Calculated properties

We ran rev-vdW-DF2 on the reaction Ru(cyclo[CH2CHCHCHCHCH])* → Ru* + cyclo[CH2CHCHCHCHCH]* on Ru(0001) precovered with 9.8 O per nm² (1.02 nm² cell) (remark: this method missed its lab check on clean surfaces' barriers; the barrier may be too high, as the path starts above the reactants' lowest state; the layer rearranges into a higher form than its reference, and a lower one may exist; DFT didn't follow the whole path) and found that its activation barrier from the adsorbed reactant is 2.76 eV.
We ran RPBE//rev-vdW-DF2 on the reaction CH3C(CH2)NC(CH2)N* → CH3CCH2* + CH2C(N)N* on Ni/Si-terminated NiSi(111) and found that its activation barrier from the adsorbed reactant is 1.30 eV.
We ran optB88-vdW//rev-vdW-DF2 on the surface dissociation step N$_{2}$(ad) → 2 N(ad) on rhodium(111) with a pre-existing oxygen coverage of 9.9 atoms per nm² (1.01 nm² cell) (remark: the same calculation in rev-vdW-DF2 missed its lab check on clean surfaces' barriers; the barrier may be too high, as the path starts above the reactants' lowest state; the layer rearranges into a higher form than its reference, and a lower one may exist; the search may have missed a lower arrangement of the layer) and found that its activation barrier from the adsorbed reactant is 3.99 eV and its energy of the transition state relative to the gas-phase reactant is 3.80 eV.
We ran RPBE//rev-vdW-DF2 on the surface reaction CpAl(N(CH$_{3}$)$_{2}$)2(ads) → CpAl(N(CH$_{3}$)$_{2}$)(ads) + N(CH$_{3}$)$_{2}$(ads) on Al/Ni-terminated NiAl(110) and found that its activation barrier from the adsorbed reactant is 0.53 eV and its energy of the transition state relative to the gas-phase reactant is 0.15 eV.
We ran optB88-vdW//rev-vdW-DF2 on SiBr$_{3}$I(ads) → SiBr$_{2}$I(ads) + Br(ads) on Si-terminated tetragonal WSi$_{2}$(112) (remark: the same calculation in rev-vdW-DF2 missed its lab check; an adsorbate has partly split; the barrier may be far too high, as the path may not begin at the reactant's lowest pose; the saddle is mainly another motion than the bond's breaking) and found that its activation barrier from the adsorbed reactant is 0.69 eV.
When CHC* → CH* + C* on Si-terminated IrSi(011) (b < a < c setting) is calculated with RPBE//rev-vdW-DF2 (remark: the barrier may be too low, as DFT didn't follow the whole path), the activation barrier from the adsorbed reactant is 2.45 eV.
We ran rev-vdW-DF2 on NH(a) → H(a) + N(a) on the Ir(111) surface with a preadsorbed NH layer of areal density 7.8 nm⁻² (1.03 nm² cell) (remark: this method missed its lab check on clean surfaces' barriers) and found that its activation barrier from the adsorbed reactant is 0.98 eV, its reverse activation barrier from the separately adsorbed products is 1.11 eV and its energy of the transition state less that on the clean surface, both relative to the gas is 1.07 eV.
We ran rev-vdW-DF2 on the decomposition of surface-bound CH$_{2}$N to surface-bound HCN and hydrogen adatom on Mo(111) (remark: this method missed its lab check) and found that its activation barrier from the adsorbed reactant is 0.49 eV.